Computed values

Calculations on O at the F position (site 1 of 5) in monoclinic NaZr2TiF11 (C2/m, No. 12) (on 1 of 22 sublattice sites) with r2SCAN yield a lattice parameter a of 9.150 Å, a length of lattice vector b of 6.822 Å, a c-axis length of 7.685 Å, an average distance from the impurity site to the 2 nearest atoms of 1.935 Å and a relative change in volume per atom of -1.899 %.